First-principles data

With GGA-PBEsol, we obtain for Cs2SeF2Cl4 (space group I4/mmm) (+1.5% [110] uniaxial strain) (remark: without LO-TO splitting) a top optical phonon of 450 cm⁻¹.
Calculations on PdZnF4 (space group I-4) with PET-OMat-S (machine-learned potential) (remark: without LO-TO splitting) yield a top optical phonon of 520 cm⁻¹.